Simulation summary

At the r2SCAN level, AlMo$_{2}$N$_{5}$ (aluminum molybdenum nitride) [P3m1] shows a formation energy of -0.6 eV/atom.